Calculated properties

* ordered Sr0.5Ca0.5F (#166): r2SCAN rms displacement along one axis at 298 K (Sr) 0.103 Å, rms displacement along one axis at 298 K (Ca) 0.112 Å, rms displacement along one axis at 298 K (F) 0.114 Å
* Na3Sr2TaO6 (#12): r2SCAN rms displacement along one axis at 298 K (Na) 0.121 Å, rms displacement along one axis at 298 K (Sr) 0.082 Å, rms displacement along one axis at 298 K (Ta) 0.066 Å, rms displacement along one axis at 298 K (O) 0.084 Å
* Ca3AsCl3 (#221): r2SCAN+rVV10 rms displacement along one axis at 298 K (Ca) 0.104 Å, rms displacement along one axis at 298 K (As) 0.083 Å, rms displacement along one axis at 298 K (Cl) 0.146 Å
* cubic spinel zinc gallate: r2SCAN rms displacement along one axis at 298 K (Zn) 0.069 Å, rms displacement along one axis at 298 K (Ga) 0.062 Å, rms displacement along one axis at 298 K (O) 0.067 Å